Calculated properties

We ran r2SCAN on B trapped at a vacancy of Si in TiSi (space group Pnma, No. 62) (remark: not checked against measurements) and found that its common logarithm of the vacancy content per matrix atom that puts half of the B in B–vacancy complexes at 100 °C is -51.3, its common logarithm of the vacancy content per matrix atom that puts half of the B in B–vacancy complexes at 400 °C is -28.8 and its common logarithm of the vacancy content per matrix atom that puts half of the B in B–vacancy complexes at 800 °C is -18.3. We ran PBEsol on rescaled r2SCAN geometries on B trapped at a vacancy of Si in TiSi2 (space group Fddd) (remark: not checked against measurements) and found that its common logarithm of the vacancy content per matrix atom that puts half of the B in B–vacancy complexes at 100 °C is -19.1, its common logarithm of the vacancy content per matrix atom that puts half of the B in B–vacancy complexes at 400 °C is -10.9 and its common logarithm of the vacancy content per matrix atom that puts half of the B in B–vacancy complexes at 800 °C is -7.1. When B trapped at a vacancy of C in TaC (space group Fm-3m, No. 225) is calculated with r2SCAN+rVV10 on rescaled r2SCAN geometries (remark: not checked against measurements), the common logarithm of the vacancy content per matrix atom that puts half of the B in B–vacancy complexes at 100 °C is -62.1, the common logarithm of the vacancy content per matrix atom that puts half of the B in B–vacancy complexes at 400 °C is -34.1 and the common logarithm of the vacancy content per matrix atom that puts half of the B in B–vacancy complexes at 800 °C is -21.2. When B trapped at a vacancy of Al in Ni3Al (space group Pm-3m) is calculated with r2SCAN (remark: not checked against measurements; run without spin, though r2SCAN would give the crystal moments), the common logarithm of the vacancy content per matrix atom that puts half of the B in B–vacancy complexes at 100 °C is -9.7, the common logarithm of the vacancy content per matrix atom that puts half of the B in B–vacancy complexes at 400 °C is -6.4 and the common logarithm of the vacancy content per matrix atom that puts half of the B in B–vacancy complexes at 800 °C is -5.0. When B trapped at a vacancy of Ni in Ni3Si (space group Pm-3m, No. 221) is calculated with RPBE on rescaled r2SCAN geometries (remark: not checked against measurements), the common logarithm of the vacancy content per matrix atom that puts half of the B in B–vacancy complexes at 100 °C is -18.2, the common logarithm of the vacancy content per matrix atom that puts half of the B in B–vacancy complexes at 400 °C is -10.9 and the common logarithm of the vacancy content per matrix atom that puts half of the B in B–vacancy complexes at 800 °C is -7.6. We ran RPBE on rescaled r2SCAN geometries on B trapped at a vacancy of Cu in CuAl2 (space group I4/mcm, No. 140) (remark: not checked against measurements) and found that its common logarithm of the vacancy content per matrix atom that puts half of the B in B–vacancy complexes at 100 °C is -6.9, its common logarithm of the vacancy content per matrix atom that puts half of the B in B–vacancy complexes at 400 °C is -4.1 and its common logarithm of the vacancy content per matrix atom that puts half of the B in B–vacancy complexes at 800 °C is -2.9. We ran r2SCAN on B trapped at a vacancy of C in TiC (space group Fm-3m, No. 225) (remark: not checked against measurements) and found that its common logarithm of the vacancy content per matrix atom that puts half of the B in B–vacancy complexes at 100 °C is -20.2, its common logarithm of the vacancy content per matrix atom that puts half of the B in B–vacancy complexes at 400 °C is -11.3 and its common logarithm of the vacancy content per matrix atom that puts half of the B in B–vacancy complexes at 800 °C is -7.1.